Simulation summary

PtCo4Zr (#216); DFT (r2SCAN); nearest-neighbour Co–Co distance: 2.39 Å; first-neighbor distance r(Co–Pt): 2.82 Å; first-neighbor distance r(Zr–Co): 2.82 Å